An O atom (bonded to S, and to Si of the surface; one of 2 alike) of intact adsorbed SO2 on clean (010)-oriented NiSi surface (Pnma convention, b shorter than a and c) (coverage 0.89 per nm²) was studied in r2SCAN+rVV10 (remark: the thin slab distorts; the surface is metastable, as it has a lower form), where its O–S bond length equals 1.62 Å, its O(adsorbate)-Si(surface) bond distance equals 1.72 Å and its height above the topmost non-hydrogen atom of the adsorbate-free surface equals 1.6 Å. Within r2SCAN+rVV10, an O atom (bonded to S, and to Hf of the surface) of intact adsorbed SOCl2 on amorphous HfO2 with 6.7 OH per nm² (coverage 0.84 per nm²) (remark: one small patch, and a learned potential made the glass; at best metastable, as a reacted form is lower) is found to have an O–S bond length of 1.45 Å, an O(adsorbate)-Hf(surface) bond distance of 2.62 Å and a height above the topmost non-hydrogen atom of the adsorbate-free surface of -0.9 Å.